beta-Ga2O3 (C2/m), interstitial O, net spin 0 μB at charge 0 and 1 μB at charge -1, in a metastable form at charge 0 by HISS (remark: a lower electronic state was found; one charge is never the lowest (negative U); one vibration describes it poorly; the host also self-traps holes; such barriers missed their lab check, and real ones can be far lower) -> classical thermal barrier for hole capture from the 1D configuration-coordinate model, starting charge state -1 0.39 eV
bare GaN(10-10), ordered monolayer of the phosphonic acid C8H19O3P (R-PO(OH)2 → RPO3H* + H*, R = octyl, H* on a surface anion), 2.43 molecules per nm², 2 per cell by optB88-vdW on rev-vdW-DF2 geometries (remark: this kind of calculation missed its lab check; such changes were mostly too negative; protons moved, so the layer isn't quite the equation's product) -> coating-induced work function change Δφ from the vacuum level shift under flat-band conditions 0.74 eV
Co(Me-amd)2 adsorbed on Si-terminated CoSi2(111) precovered with 8.1 H per nm², 1.49 nm² cell, Me-amd: N,N'-dimethylacetamidinate by rev-vdW-DF2 (remark: this method missed its lab check on clean surfaces; it may split as it lands; the layer has a lower arrangement that the search missed) -> adsorption energy ΔE_ads (exothermic negative) -4.30 eV
non-crystalline In–Ga–Zn oxide with [In]:[Ga]:[Zn] = 2:1:2, Zn atom (bonded to 4 O; 3.54 Å from the defect) at interstitial H (charge -1; as a hydroxyl; nearest metals Zn at 2.4 Å, Zn at 2.5 Å, In at 2.7 Å, In at 2.9 Å and In at 3.0 Å) by HSE06 on r2SCAN geometries (remark: such values missed their lab check; a learned potential made the glass; it may ionize in a larger cell; metals trap two of the electrons, and in HSE06 such forms are almost never as stable as charge +1; includes a lasting rearrangement of the glass) -> nuclear quadrupole coupling constant C_Q of ⁶⁷Zn 21.9 MHz
AlN(10-10), with one NH2 on each top Al and one H on each top N, band of the symmetric Hf-N stretch of NH2 bonded to Hf (one mode per cell) at the reacting site after the step N-H* + N-Hf(NH2)3* → (N)2Hf(NH2)2* + NH3 (earlier: HfCl4 binds at N-H and loses Cl as HCl, then NH3 replaces the grafted group's Cl with NH2, releasing HCl (three times)), 0.9 nm² cell by DFT (PBEsol) (remark: not checked against measurements; the product may have lower forms; less sure, as it couples to atoms that were held) -> IR intensity per cell with the field normal to the surface 33 km/mol
monoclinic hafnium oxide (P2_1/c, No. 14), substitutional Ta impurity at the Hf site adjacent to H in an interstitial position, charge +1, spin 1/2, about C1 symmetry, nucleus: H with 1 O at 0.98 Å and 1 Ta at 2.35 Å, part of the defect, 2.35 Å from the atom with the most spin by PBEsol on HSE06 geometries (remark: this charge is never the stable one) -> A_iso(¹H) 20.1 MHz, ¹H anisotropic hyperfine constant b (A∥ = a + 2b) 4.17 MHz, N↑ − N↓ in the atom's Voronoi cell 0.023 electrons
low-cristobalite SiO2(101) (single-silanol coverage: 4.9 nm⁻²), band of the Si-O stretch of OH bonded to Hf and Si (one mode per cell) at the reacting site after the step Si-O-H* + HfCl4 → Si-O-HfCl3* + HCl (earlier: SiCl4 binds at O-H and loses Cl as HCl, then H2O replaces the grafted group's Cl with OH, releasing HCl (three times)), cell area 1.6 nm² by DFT (PBEsol) (remark: the product may have lower forms) -> average bond length for the stretching mode 1.683 Å
vapor-phase conversion of AlH2Cl and SiH4 into AlH3 and SiH3Cl by exchange of ligands by r2SCAN-D4//ωB97X-D3(BJ) (remark: not checked against measurements; the saddle lies below the separated products) -> activation enthalpy ΔH‡ at 298 K for the singlet pathway from isolated reactants 67.0 kJ/mol
Ruddlesden-Popper Sr5Ti4O13 with Ti-site Sn substitution (x = 2/2 per formula unit), lowest arrangement found, stress-free, space group Cc by DFT-LDA (remark: not checked against measurements) -> theoretical electronic band gap 1.91 eV
freestanding Hf0.5Zr0.5O2 membrane with (111) faces and 5 cation layers, derived from the polar oIII polymorph (Pca2_1), slab with 4 additional O per side in a 45 Å² cell forming surface peroxide, c as the polar axis, Hf planes alternating with Zr planes by r2SCAN+rVV10 (remark: not checked against measurements) -> expansion (+) or contraction (−) of the 2–3 cation layer spacing relative to bulk (numbering starts at the face the polarization points toward) 0.7 %, expansion (+) or contraction (−) of the 3–4 cation layer spacing relative to bulk (numbering starts at the face the polarization points toward) 1.3 %, expansion (+) or contraction (−) of the 4–5 cation layer spacing relative to bulk (numbering starts at the face the polarization points toward) 5.1 %
cubic Y2O3 (Ia-3), Ni on Y's site, on the Y site with 6 O neighbours at a mean 2.28 Å, net spin 2 μB at charge -1 and 1 μB at charge -2, in a metastable form at charge -2 by r2SCAN meta-GGA (remark: such energies were too low in their lab check) -> vertical photoionization energy for electron emission from charge state -2 2.55 eV
silicon (Fd-3m, No. 227), Zr_i at the core of the undissociated 60° dislocation, Burgers vector 1/2⟨110⟩, line along ⟨110⟩, glide plane (111), core structure: glide set, with a 5/7 ring and its core atoms paired along the line, one defect per 15.4 Å of line by r2SCAN meta-GGA (remark: this method missed its lab check) -> binding energy to the dislocation in charge state 0 (positive = attractive) 1.86 eV